{"compound": "a-InGaZnO₄ obtained at a quenching rate of 270 K ps⁻¹", "system": "In atom (with a share of the trapped electrons; neighbours O at 2.12, 2.15, 2.26 and 2.54 Å; nearest metal Zn at 2.72 Å; 1.92 Å from the defect) at an O vacancy (charge 0; the missing O was bonded to 2 In and 1 Zn; nearest metals Zn at 1.7 Å, In at 1.9 Å, In at 2.4 Å, Zn at 2.9 Å and Zn at 3.1 Å)", "method": "r2SCAN", "remark": "such values missed their lab check, which had only other elements; a learned potential made the glass", "¹¹⁵In NQCC (C_Q) [MHz]": -345, "quadrupolar asymmetry": 0.51}